Q: What does r2SCAN+rVV10 with HSE06 band edges give for potassium triselenide (100) grown on silicon(110), fit 3?
A: The valence offset (film less substrate) is 0.189 eV and the conduction offset (film less substrate) is 0.557 eV.

Task: estimate the r2SCAN+rVV10 with HSE06 band edges result for barium peroxide (001) grown on scandium(III) sulfide (001).
Answer: valence offset (film less substrate) -1.29 eV and conduction offset (film less substrate) 0.631 eV